Computed values

We ran DFT (LDA) on YCu [P63/mmc] (at the lattice parameters of YPt) and found that its D(E) averaged from about 0.2 eV below to about 0.2 eV above E_F is 1.578 states/eV per atom, its average band velocity magnitude at E_F is 2.165 10⁵ m/s and its largest on-site spin moment is 0.000 μ_B.

When Ba2Cd6BiSb [Amm2] is calculated with vdW-DF2, the D(E) averaged from about 0.2 eV below to about 0.2 eV above E_F is 0.219 states/eV per atom.

We ran DFT (LDA) on ZrTaHf2 [Fm-3m] and found that its D(E) averaged from about 0.2 eV below to about 0.2 eV above E_F is 1.713 states/eV per atom and its average band velocity magnitude at E_F is 3.974 10⁵ m/s.

When TaCu2Al [P4/mmm] (on the lattice of TaCo2Al) is calculated with MS2 (remark: doubtful), the D(E) averaged from about 0.2 eV below to about 0.2 eV above E_F is 0.470 states/eV per atom.

When LaPtAs [I41md] is calculated with DFT-r2SCAN, the D(E) averaged from about 0.2 eV below to about 0.2 eV above E_F is 0.412 states/eV per atom.

When InGaSe2 [R3m] (at the lattice parameters of InAlSe2) is calculated with DFT-r2SCAN, the D(E) averaged from about 0.2 eV below to about 0.2 eV above E_F is 0.103 states/eV per atom.

We ran DFT (LDA) on Y2Pt3RhAl2 [P3m1] and found that its D(E) averaged from about 0.2 eV below to about 0.2 eV above E_F is 0.474 states/eV per atom.

We ran r²SCAN+SOC on YZrGe [P4/nmm] and found that its D(E) averaged from about 0.2 eV below to about 0.2 eV above E_F is 0.702 states/eV per atom.

We ran WC on BaAuZnIn [R3m] and found that its D(E) averaged from about 0.2 eV below to about 0.2 eV above E_F is 0.767 states/eV per atom and its average band velocity magnitude at E_F is 3.877 10⁵ m/s.

When Pd3WS3Se2 [Cm] is calculated with vdW-DF-cx (remark: doubtful: the average over energy may be far from the value at the Fermi level itself, and can even change the other way), the D(E) averaged from about 0.2 eV below to about 0.2 eV above E_F is 0.459 states/eV per atom.

When La3In2Ga [P-3m1] (uniaxial [11-20] strain of +0.75%) is calculated with DFT-HSE06, the D(E) averaged from about 0.2 eV below to about 0.2 eV above E_F is 0.338 states/eV per atom, the energy relative to the unstrained structure is 0.391 meV atom⁻¹ and the axial stress under uniaxial loading (tensile positive) is 0.514 GPa.

When cubic Laves phase TiCr2 ((001)-plane biaxial strain: -3%) is calculated with HSEsol, the D(E) averaged from about 0.2 eV below to about 0.2 eV above E_F is 0.340 states/eV per atom, the energy relative to the unstrained structure is 23.99 meV atom⁻¹ and the average of the two in-plane principal stresses (tension taken as positive) is -10.77 GPa.

We ran WC on ZnPt2Ga [I4/mmm] and found that its D(E) averaged from about 0.2 eV below to about 0.2 eV above E_F is 0.225 states/eV per atom, its average band velocity magnitude at E_F is 10.74 10⁵ m/s, its Drude ħω_p (rms average over x, y and z) is 7.219 eV, its basal-plane Drude plasma energy ħω_p is 5.914 eV, its ω_p ∥ c is 9.295 eV and its product of resistivity and electron mean free path, averaged over directions is 11.15 10⁻¹⁶ Ω m².

When V3Mo [Fm-3m] is calculated with MS2, the D(E) averaged from about 0.2 eV below to about 0.2 eV above E_F is 1.490 states/eV per atom and the average band velocity magnitude at E_F is 4.011 10⁵ m/s.

We ran DFT-HSE06 on Y3CuZn3Si2 [P-62m] and found that its D(E) averaged from about 0.2 eV below to about 0.2 eV above E_F is 0.205 states/eV per atom.

We ran DFT-r2SCAN on Sc2Cd [Cmcm] (at the lattice parameters of Sc2Zn) and found that its D(E) averaged from about 0.2 eV below to about 0.2 eV above E_F is 1.046 states/eV per atom.